Calculated properties

gaseous N2, name: nitrogen; binary-encounter-Bethe (BEB) theory on G0W0 levels//ωB97X-D3(BJ) (remark: this method missed its lab check); peak value of the total electron ionisation cross-section Q_ion 2.72 Å²
gaseous Sb(SiMe3)3, name: tris(trimethylsilyl)antimony; binary-encounter-Bethe (BEB) theory on Hartree-Fock orbitals with an ωB97M-V threshold (remark: this method missed its lab check); peak value of the total electron ionisation cross-section Q_ion 40.9 Å²
gaseous SbMe2(NHtBu), name: (tert-butylamido)dimethylantimony; binary-encounter-Bethe (BEB) theory on G0W0 levels//ωB97X-D3(BJ) (remark: this method missed its lab check); peak value of the total electron ionisation cross-section Q_ion 26.0 Å²
gaseous Rh(thd)(CO)2, name: dicarbonyl(2,2,6,6-tetramethyl-3,5-heptanedionato)rhodium; binary-encounter-Bethe (BEB) theory on G0W0 levels//ωB97X-D3(BJ) (remark: not checked against measurements); peak value of the total electron ionisation cross-section Q_ion 45.3 Å²; electron ionization (EI) cross-section peak energy 78 eV
gaseous MnBr(CO)4, name: bromotetracarbonylmanganese; binary-encounter-Bethe (BEB) theory on G0W0 levels//ωB97X-D3(BJ) (remark: not checked against measurements); peak value of the total electron ionisation cross-section Q_ion 19.5 Å²; electron ionization (EI) cross-section peak energy 89 eV
gaseous AlH2(OMe), name: dihydrido(methoxo)aluminium; binary-encounter-Bethe (BEB) theory on G0W0 levels//ωB97X-D3(BJ) (remark: this method missed its lab check); peak value of the total electron ionisation cross-section Q_ion 8.49 Å²
gaseous BH(NH2), name: amidohydridoboron; binary-encounter-Bethe (BEB) theory on G0W0 levels//ωB97X-D3(BJ) (remark: this method missed its lab check); peak value of the total electron ionisation cross-section Q_ion 5.26 Å²
gaseous ZnCl(Me-amd), name: chloro(N,N'-dimethylacetamidinato)zinc; binary-encounter-Bethe (BEB) theory on G0W0 levels//ωB97X-D3(BJ) (remark: this method missed its lab check); peak value of the total electron ionisation cross-section Q_ion 20.9 Å²
gaseous VH4, name: vanadium tetrahydride; binary-encounter-Bethe (BEB) theory on G0W0 levels//ωB97X-D3(BJ) (remark: not checked against measurements); peak value of the total electron ionisation cross-section Q_ion 5.93 Å²; electron ionization (EI) cross-section peak energy 71 eV
gaseous SiF3(OAc), name: (acetato)trifluorosilane; binary-encounter-Bethe (BEB) theory on G0W0 levels//ωB97X-D3(BJ) (remark: this method missed its lab check); peak value of the total electron ionisation cross-section Q_ion 12.6 Å²
gaseous AlF3(NCMe), name: (acetonitrile)trifluoroaluminium; binary-encounter-Bethe (BEB) theory on Hartree-Fock orbitals with an ωB97M-V threshold (remark: this method missed its lab check; its ionization threshold is unsure); peak value of the total electron ionisation cross-section Q_ion 10.1 Å²
gaseous SiCl3(OiPr), name: trichloro(isopropoxy)silane; binary-encounter-Bethe (BEB) theory on G0W0 levels//ωB97X-D3(BJ) (remark: this method missed its lab check); peak value of the total electron ionisation cross-section Q_ion 22.4 Å²
gaseous Ti(NH2)2, name: diamidotitanium; binary-encounter-Bethe (BEB) theory on G0W0 levels//ωB97X-D3(BJ) (remark: not checked against measurements); peak value of the total electron ionisation cross-section Q_ion 10.9 Å²; electron ionization (EI) cross-section peak energy 72 eV
gaseous BMe2(SiCl3), name: dimethyl(trichlorosilyl)borane; binary-encounter-Bethe (BEB) theory on G0W0 levels//ωB97X-D3(BJ) (remark: this method missed its lab check); peak value of the total electron ionisation cross-section Q_ion 21.4 Å²
gaseous SnH(NH2), name: amidohydridotin; binary-encounter-Bethe (BEB) theory on Hartree-Fock orbitals with an ωB97M-V threshold (remark: this method missed its lab check); peak value of the total electron ionisation cross-section Q_ion 7.46 Å²
gaseous Ru(dmbd)(CO)3, name: tricarbonyl(2,3-dimethylbutadiene)ruthenium; binary-encounter-Bethe (BEB) theory on G0W0 levels//ωB97X-D3(BJ) (remark: not checked against measurements); peak value of the total electron ionisation cross-section Q_ion 31.3 Å²; electron ionization (EI) cross-section peak energy 78 eV
gaseous SnMe(NH2)3, name: triamido(methyl)tin; binary-encounter-Bethe (BEB) theory on Hartree-Fock orbitals with an ωB97M-V threshold (remark: this method missed its lab check); peak value of the total electron ionisation cross-section Q_ion 14.3 Å²
gaseous Si(vinyl)Cl3, name: trichloro(vinyl)silane; binary-encounter-Bethe (BEB) theory on G0W0 levels//ωB97X-D3(BJ) (remark: this method missed its lab check); peak value of the total electron ionisation cross-section Q_ion 17.7 Å²
gaseous V(O)H, name: hydridooxovanadium; binary-encounter-Bethe (BEB) theory on G0W0 levels//ωB97X-D3(BJ) (remark: not checked against measurements); peak value of the total electron ionisation cross-section Q_ion 6.41 Å²; electron ionization (EI) cross-section peak energy 83 eV
gaseous NHF, name: fluorohydridonitrogen; binary-encounter-Bethe (BEB) theory on G0W0 levels//ωB97X-D3(BJ) (remark: this method missed its lab check); peak value of the total electron ionisation cross-section Q_ion 3.36 Å²
gaseous ZrCl3(NMe2), name: trichloro(dimethylamido)zirconium; binary-encounter-Bethe (BEB) theory on G0W0 levels//ωB97X-D3(BJ) (remark: not checked against measurements); peak value of the total electron ionisation cross-section Q_ion 22.7 Å²; electron ionization (EI) cross-section peak energy 71 eV
gaseous SiF3(NEt2), name: (diethylamino)trifluorosilane; binary-encounter-Bethe (BEB) theory on G0W0 levels//ωB97X-D3(BJ) (remark: this method missed its lab check); peak value of the total electron ionisation cross-section Q_ion 18.7 Å²
gaseous La(NEtMe)2(OH), name: bis(ethylmethylamido)(hydroxo)lanthanum; binary-encounter-Bethe (BEB) theory on Hartree-Fock orbitals with an ωB97M-V threshold (remark: not checked against measurements); peak value of the total electron ionisation cross-section Q_ion 28.4 Å²; electron ionization (EI) cross-section peak energy 76 eV
gaseous SiCl(NH2)2, name: diamidochlorosilicon; binary-encounter-Bethe (BEB) theory on Hartree-Fock orbitals with an ωB97M-V threshold (remark: this method missed its lab check); peak value of the total electron ionisation cross-section Q_ion 11.2 Å²
gaseous ZnH(OH), name: hydrido(hydroxo)zinc; binary-encounter-Bethe (BEB) theory on Hartree-Fock orbitals with an ωB97M-V threshold (remark: this method missed its lab check); peak value of the total electron ionisation cross-section Q_ion 5.12 Å²
gaseous Ge(OEt)4, name: tetraethoxygermane; binary-encounter-Bethe (BEB) theory on G0W0 levels//ωB97X-D3(BJ) (remark: this method missed its lab check); peak value of the total electron ionisation cross-section Q_ion 33.5 Å²
gaseous AlH2(CF3), name: dihydrido(trifluoromethyl)aluminium; binary-encounter-Bethe (BEB) theory on Hartree-Fock orbitals with an ωB97M-V threshold (remark: this method missed its lab check); peak value of the total electron ionisation cross-section Q_ion 7.59 Å²
gaseous GeH3(SMe), name: (methanethiolato)germane; binary-encounter-Bethe (BEB) theory on Hartree-Fock orbitals with an ωB97M-V threshold (remark: this method missed its lab check); peak value of the total electron ionisation cross-section Q_ion 11.2 Å²
gaseous SbFBr2, name: dibromofluoroantimony; binary-encounter-Bethe (BEB) theory on Hartree-Fock orbitals with an ωB97M-V threshold (remark: this method missed its lab check); peak value of the total electron ionisation cross-section Q_ion 12.1 Å²
gaseous Mo(NtBu)(NMe2), name: (tert-butylimido)(dimethylamido)molybdenum; binary-encounter-Bethe (BEB) theory on G0W0 levels//ωB97X-D3(BJ) (remark: not checked against measurements); peak value of the total electron ionisation cross-section Q_ion 29.6 Å²; electron ionization (EI) cross-section peak energy 70 eV
gaseous ZrCl(OMe)3, name: chlorotrimethoxozirconium; binary-encounter-Bethe (BEB) theory on G0W0 levels//ωB97X-D3(BJ) (remark: not checked against measurements); peak value of the total electron ionisation cross-section Q_ion 22.5 Å²; electron ionization (EI) cross-section peak energy 79 eV
gaseous GeMe(vinyl), name: methyl(vinyl)germanium; binary-encounter-Bethe (BEB) theory on G0W0 levels//ωB97X-D3(BJ) (remark: this method missed its lab check); peak value of the total electron ionisation cross-section Q_ion 12.7 Å²